Simulation summary

## α-alumina [R-3c, rhombohedral], Al vacancy, charge -2, spin 1/2, about C1 symmetry, nucleus: Al with 6 O at 1.83 to 1.95 Å, 1.87 Å from the atom with the most spin
r2SCAN on HSE06 geometries results
remark: the isotropic part lacks core polarization
isotropic component of the aluminum-27 hyperfine interaction: -22.6 MHz
²⁷Al dipolar hyperfine coupling b (A∥ = a_iso + 2b): 1.01 MHz

## wurtzite aluminum nitride, Al vacancy neighboring a N vacancy, charge +1, spin 1/2, about C1 symmetry, nucleus: Al with 4 N at 1.86 to 1.89 Å, 1.86 Å from the atom with the most spin
r2SCAN on HSE06 geometries results
remark: the isotropic part lacks core polarization
isotropic component of the aluminum-27 hyperfine interaction: -28.8 MHz
²⁷Al dipolar hyperfine coupling b (A∥ = a_iso + 2b): 1.16 MHz